{"formula": "isolated neutral Br–Mo atom pair", "case": "lowest electronic state found, classical scattering by the repulsive part of the potential, Mo striking Br at rest, by laboratory energy", "xc": "scalar-relativistic r²SCAN", "remark": "not checked against measurements", "nuclear stopping cross-section εn at an incident energy of 220 eV [eV Å²]": 517, "nuclear stopping cross-section εn at an incident energy of 660 eV [eV Å²]": 970, "nuclear stopping cross-section εn at an incident energy of 2201 eV [eV Å²]": 1710, "nuclear stopping cross-section εn at an incident energy of 6602 eV [eV Å²]": 2710}
{"formula": "the gas-phase dissociation HOCl → ClO + H", "xc": "B2GP-PLYP-D3(BJ)//ωB97X-D3(BJ)", "remark": "not checked against measurements", "BDE at 0 K [eV]": 3.95}
{"formula": "antipolar orthorhombic (Pbca) ZrO2 with Sr on 6.25% of the cation sites and compensating vacancies on 3.12% of the O sites, with the dopants filling adjacent cation planes in turn, normal to the polar phase's b axis", "case": "stress-free, Zr30Sr2O62 cell", "xc": "DFT-PBEsol", "remark": "not checked against measurements", "energy above the polar orthorhombic phase (Pca2_1) [meV per formula unit]": -11.5}
{"formula": "a free-standing (011) film of 8 cation layers cut from polar orthorhombic (Pca21) ZrO2", "case": "polar axis c, with 1 × (Cl⁻ added on the positive face and H⁺ added on the negative face) per 38 Å² cell", "xc": "LDA on r²SCAN+rVV10 geometries", "remark": "not checked against measurements", "E_surf (mean of both faces, relative to the crystal and free HCl at 0 K) [J/m^2]": 1.1, "E_form from bulk monoclinic P21/c and free molecular HCl at 0 K [meV per cation]": 377.0, "ΔE_bulk of the parent phase relative to the m-phase (P21/c) [meV per cation]": 40.1}
{"formula": "one added water molecule (whole or as two hydroxyls) in amorphous InGaZnO4 (cooled at 270 K/ps)", "case": "at a site beside a void where it rests at charge 0 as two hydroxyls, with O bonded to Ga at 1.88 Å, In at 2.14 Å, and O bonded to Ga at 1.90 Å, In at 2.24 Å, Fermi level at the conduction band minimum, against water vapour", "xc": "HSE06 (relaxed in HSE06)", "remark": "a learned potential made the glass; not checked against measurements, and a related check on crystals missed; without dispersion; one site in one model; includes a lasting rearrangement of the glass", "formation energy in charge state 0 [eV]": -1.23}
{"formula": "w-AlN:Gd with Gd at 8.33% of cation sites", "case": "(0001) film at 0% biaxial strain, one quasi-random Al44Gd4N48 cell, single domain", "xc": "DFT (LDA)", "remark": "the same calculation in r2SCAN+rVV10 missed its lab check", "piezoelectric charge constant d33,f of a clamped film, perpendicular to the film plane [pm/V]": 5.52}
{"formula": "bare C54-TiSi2(001)", "case": "reaction [C4H9S]* + HfCl4 → Cl* + [C4H9S]HfCl3 at a full inhibitor layer of butanethiol (bound by BuSH → C4H9S* + H*; 5.1 per nm²), less one molecule per cell,, 1.57 nm² cell", "xc": "rev-vdW-DF2//r²SCAN+rVV10", "remark": "not checked against measurements; the separated products may be too high; the slab has a lower form", "energy of the separated products relative to the separated reactants [eV]": 1.30}
{"formula": "thermal ALD of Al3Ta on Al-terminated Al3Ta(110) using Ta(CH3)3Cl2 and then AlH(CH3)2", "case": "doses: 10 Pa for 2 s then 100 Pa for 10 s, with 5 s purges", "xc": "a mean-field microkinetic model on optB88-vdW//rev-vdW-DF2 (worse than guessing on published processes)", "remark": "this model missed its lab check; growth from the precursor alone may be false; the model has no sink for the precursor's carbon, so any that stays limits growth; saturation is unsure, as dense layers rebuild the surface; no growth of Al3Ta, with solid TaC favoured; that may be false, as this functional puts deposition too far uphill; not yet steady", "net GPC (Al, 100 °C) [atoms/nm²]": -0.025, "net GPC (Ta, 100 °C) [atoms/nm²]": 0.050}
{"formula": "alpha-GaN", "case": "H substituting for N, neutral, H relaxed off the site, like an interstitial beside a vacancy, averaged over directions", "xc": "PBEsol (partly with r²SCAN force constants) + T-matrix and Boltzmann transport", "remark": "the same calculation in r2SCAN missed its lab check; from a small supercell, whose images affect the defect strongly", "defect concentration giving ΔκL/κL,0 = −10% at 300 K [cm⁻³]": 3.3e+18, "defect concentration giving ΔκL/κL,0 = −50% at 300 K [cm⁻³]": 4.5e+19}
{"formula": "surface-hydroxylated alpha-Al2O3(0001) with bridged OH groups at an areal density of 15.3 nm⁻²", "case": "ordered monolayer of the silanetriol C2H8O3Si (O-H* + R-Si(OH)3 → O-Si(OH)2R* + H2O, R = ethyl), 5.11 molecules per nm², 1 per cell", "xc": "r²SCAN+rVV10 on rev-vdW-DF2 geometries", "remark": "this kind of calculation missed its lab check; such changes were mostly too negative; the silanes aren't cross-linked", "Φ_coated − Φ_uncoated (step in E_vac at zero band bending) [eV]": 1.06}
{"formula": "bare Ru(0001)", "case": "reaction Ru(PhEt)(Et-chd) → Ru(PhEt)* + Et-chd* (Ru(PhEt)(Et-chd) = (1-ethyl-1,4-cyclohexadiene)(ethylbenzene)ruthenium) at a full inhibitor layer of pyridine (bound by pyridine → pyridine*; 2.5 per nm²), less one molecule per cell,, 1.57 nm² cell", "xc": "r²SCAN+rVV10", "remark": "not checked against measurements", "reaction energy with the products still adsorbed, referenced to the separated reactants [eV]": -2.56}
{"formula": "gaseous MoO2(NH2)2⁺", "case": "doublet, cation of: diamidodioxomolybdenum", "xc": "ωB97X-D3(BJ)", "Mo–O interatomic distance (central atom to ligand) [Å]": 1.659, "shortest center-to-ligand Mo-N distance [Å]": 1.905, "maximum Mo–N distance (central atom to ligand) [Å]": 2.125, "angle N-Mo-N [deg]": 106, "smallest N–Mo–O valence angle [deg]": 106, "largest angle subtended at Mo by N and O [deg]": 113}
{"formula": "freestanding (001)-oriented rutile TiO2 (P42/mnm) film 16 cation layers thick", "case": "bare", "xc": "PBEsol on r²SCAN+rVV10 geometries", "remark": "not checked against measurements", "E_surf (mean of both faces) [J/m^2]": 1.4, "magnitude of the vacuum potential step across the slab [eV]": 0.01}
{"formula": "H2Se adsorbed on Ir(111), with a quarter layer of O in fcc hollows (2×2)", "case": "coverage 0.98 per nm², intact", "xc": "rev-vdW-DF2", "remark": "not checked against measurements", "Ead (negative values indicate attraction to the surface) [eV]": -1.38}
{"formula": "dissociative electron attachment to gas-phase SbH2(NCO) producing SbH2⁻ and NCO", "xc": "r²SCAN-D4//ωB97X-D3(BJ)", "remark": "not checked against measurements", "thermochemical threshold Eth(0 K) [eV]": 1.77}
{"formula": "pseudomorphic Pt/W(100)", "xc": "r²SCAN+rVV10", "remark": "this method missed its lab check on wetting; the slab's magnetism may be an artefact", "energy change per atom on transferring metal from its unstrained bulk to monolayer 1 (negative when it wets) [eV]": -1.39, "energy per atom to add ML 2, referenced to strain-free bulk metal [eV]": -0.17, "energy per atom to add ML 3, referenced to strain-free bulk metal [eV]": 0.40, "areal energy cost of depositing the first monolayer from the bulk metal (negative if favorable) [J/m^2]": -2.23, "Eb per atom at 1 ML vs. free atoms (positive = bound) [eV]": 7.50, "E_buried − E_overlayer per film atom, for the first monolayer under the top substrate layer [eV]": 2.09}
{"formula": "gas-phase reaction Zn(OAc)2 → Zn(OAc) + OAc", "xc": "a collision-limit estimate on ωB97M(2)//PBE0-D3(BJ)", "remark": "not checked against measurements", "maximum possible log10 k∞ at 200 °C, k∞ in s⁻¹": -28.5, "maximum possible log10 k∞ at 300 °C, k∞ in s⁻¹": -20.0, "maximum possible log10 k∞ at 400 °C, k∞ in s⁻¹": -14.1}
{"formula": "isolated neutral Si–S atom pair", "case": "lowest electronic state found, positive if the S end is positive", "xc": "scalar-relativistic r²SCAN", "dipole moment at R = 0.9 Å [D]": 1.30, "dipole moment at R = 1 Å [D]": 1.25, "dipole moment at R = 1.1 Å [D]": 1.11, "dipole moment at R = 1.2 Å [D]": 0.93, "dipole moment at R = 1.3 Å [D]": 0.71, "dipole moment at R = 1.4 Å [D]": 0.44}
{"formula": "adsorbed MoOCl4 on alpha-quartz SiO2(0001), 9.7 geminal SiOH/nm²", "case": "coverage 0.70 per nm², intact", "xc": "rev-vdW-DF2//r²SCAN+rVV10", "remark": "the same calculation in r2SCAN+rVV10 missed its lab check", "Ead (negative values indicate attraction to the surface) [eV]": -0.61}
{"formula": "monoclinic HfO2", "case": "Ta at an interstitial site, net spin 0 μB at charge +5 and 1 μB at charge +4", "xc": "DFT-HSE06", "remark": "the same atoms are lower as another defect; an unsure charge correction; the host also self-traps holes; such values missed their lab check", "luminescence band width at 0 K for capture of a hole by the defect with charge +4 [eV]": 0.50}
{"formula": "HF-assisted reaction of H2O with Si(SiH3)3-H (Si cluster model) that breaks the Si–H bond in aqueous solution", "case": "3 further explicit waters, etchant at 1 mol/L, associative path", "xc": "ωB97M-V/C-PCM//B3LYP-D4", "remark": "this method missed its lab check", "G_rel of the reactant complex (RC) at 25 °C, with the infinitely separated reactants set to zero [kJ/mol]": 38.0, "first transition-state Gibbs energy referenced to infinitely separated reactants (silicon–oxygen bond formation and 2 hydrogen transfers, 25 °C) [kJ/mol]": 152.4, "ΔGIM relative to the sum of the isolated reactants (adduct intermediate, T = 25 °C) [kJ/mol]": 147.1, "relative free energy of the product complex (PC) at 25 °C, with the sum of the isolated reactants set to zero [kJ/mol]": -9.0}
{"formula": "BN", "sg": "F-43m", "case": "in shear on (111) along [-1-12], other stresses relaxed", "xc": "HSE06 on r²SCAN geometries", "remark": "the same calculation in r2SCAN missed its lab check", "ideal shear strength τ_max (estimated at the strain where the r2SCAN stress peaks) [GPa]": 102.0}
{"formula": "clean CoSi2(111) surface with Si–Co–Si trilayer termination", "case": "Si atom (in Cl5Si2; bonded to 2 Cl and Si, and to Co of the surface) of reacted Si2Cl6 (split into Cl5Si2 (on Co) and Cl (on Co and Si)), coverage 0.91 per nm²", "xc": "RPBE ΔSCF on r²SCAN+rVV10 geometries", "remark": "its lab check passed, but had no case like this; other products may be lower", "Si 2p3/2 XPS peak position on a Fermi-referenced binding-energy scale calibrated with one measured line [eV]": 100.68, "silicon 2p3/2 core-electron binding energy shift (ΔCEBE) from the same level in the substrate [eV]": 1.18}
{"formula": "wurtzite ZnO", "sg": "P63mc", "case": "Mn substituting for Zn, charge +1, spin 2, about Cs symmetry, nucleus: O with 1 Mn at 1.89 Å and 3 Zn at 2.00 to 2.06 Å, 1.89 Å from the atom with the most spin, mean of 2 alike", "xc": "DFT-HSE06", "¹⁷O principal hyperfine coupling constant (smallest in magnitude) [MHz]": -0.11, "intermediate-magnitude principal value of the ¹⁷O hyperfine tensor [MHz]": -8.68, "largest-magnitude principal value of the ¹⁷O hyperfine tensor [MHz]": -10.3, "core spin-polarisation contribution to A_iso(¹⁷O) [MHz]": 1.08}
{"formula": "gaseous CH3CF2CH3", "case": "name: 2,2-difluoropropane", "xc": "CCSD(T)//ωB97X-D3(BJ)", "ionisation energy (vertical) [eV]": 12.31, "IE_ad [eV]": 11.26}
{"formula": "clean p(2×2)-reconstructed Si(100) surface with asymmetric (buckled) dimers after uptake of 6.8 HBr/nm²", "case": "reaction HBr(g) → HBr(surface, split or whole), 1.18 nm² cell", "xc": "HSE06//r²SCAN+rVV10", "remark": "r2SCAN+rVV10 missed its lab check on metals; a rebuilt layer, which a real surface needn't reach", "integral reaction energy at this coverage, averaged from zero coverage [eV]": -1.67, "mean ΔE_rxn from 5.1 nm⁻² up to this coverage [eV]": -0.42}
{"formula": "ferroelectric Pca2_1 Hf0.5Zr0.5O2(001) film sandwiched between Nb-terminated NbN(111) electrodes under short-circuit conditions", "case": "8 cation planes thick, ordered alloy, rock-salt NbN strained to fit the film, abrupt single-domain model, polarization counted from cubic fluorite, planes counted from the interface that the polarization points away from", "xc": "r²SCAN+rVV10", "remark": "not checked against measurements; an electrode reconstructed", "polar cation–anion offset (out of plane, cation plane no. 2) [Å]": 0.24, "polar cation–anion offset (out of plane, cation plane no. 3) [Å]": 0.26, "polar cation–anion offset (out of plane, cation plane no. 4) [Å]": 0.26, "polar cation–anion offset (out of plane, cation plane no. 5) [Å]": 0.26, "polar cation–anion offset (out of plane, cation plane no. 6) [Å]": 0.26, "polar cation–anion offset (out of plane, cation plane no. 7) [Å]": 0.24}
{"formula": "one N atom replacing one O atom in amorphous In-Ga-Zn oxide (In:Ga:Zn atomic ratio 5:1:3)", "xc": "HISS", "remark": "a learned potential made the glass; not checked against measurements, and a related check on crystals missed; the sites that gave a value needn't be typical", "SD over sites of the energy of incorporation from ½N2 into an existing oxygen vacancy (charge 0 before, -1 after, Fermi level at the conduction band edge) [eV]": 0.91, "SD over sites of the energy of incorporation from ½N2 into an existing oxygen vacancy (charge +2 before, -1 after, Fermi level at the conduction band edge) [eV]": 0.88}
{"formula": "Si28B6P4O75 model of BPSG with three B and two P for every 14 Si", "case": "reaction P-O + H2O → P-OH + H-O of one molecule with one P-O bond, at one 1.57 Å bond picked for a low transition state, with the attacked P bonded to 4 O, and the leaving O to 1 P and 1 Si at an angle of 128° to the bond", "xc": "r²SCAN+rVV10", "remark": "the glass is a bond-switching model; the highest of 2 saddles; the H passes by way of another atom; a higher saddle may lie on the way", "zero-point energy (ZPE) contribution to the transition state energy, referenced to the isolated molecule and the empty glass [eV]": 0.01}
{"formula": "amorphous Ga-Zn oxide (Ga:Zn = 2:1)", "case": "O atom (neighbours Ga at 1.90 Å (which has 4 O), Ga at 1.93 Å (5 O), Zn at 2.05 Å (6 O), Zn at 2.12 Å (4 O)), defect-free, quenched sample 1", "xc": "LAK ΔSCF on r²SCAN geometries", "remark": "not checked against measurements; a learned potential made the glass", "O 1s chemical shift in binding energy, referenced to the average of all O sites in the defect-free film [eV]": -0.25}
{"formula": "third intermediate in the aqueous cleavage of the Si-N bond of Si(NHSiH3)2F-NHSiH3 (a cluster model of silicon nitride) by water (helped by H2SO4)", "case": "3 further explicit waters, etchant at 1 mol/L, its parts already together, associative path; at this point: adduct", "xc": "ωB97M-V/SMD//B3LYP-D4", "Wiberg bond order (WBO) of the silicon–nitrogen bond to the leaving group": 0.46, "IAO partial charge of the central Si [e]": 1.77, "leaving-nitrogen IAO charge [e]": -0.91}
{"formula": "missing O atom near the SiO2-on-Si3N4 interface", "case": "0.4 Å into the amorphous SiO2 from interface 1, at a site bonded to 2 Si", "xc": "DFT-HSE06", "remark": "one site in one model; the carrier is trapped on other atoms nearby", "net spin magnetic moment in charge state -1 [Bohr magnetons]": 1, "minimum Si–Si distance across the vacancy (q = -1) [Å]": 2.37, "Hirshfeld spin population of the most spin-polarized atom, Si, charge state -1 [Bohr magnetons]": 0.47}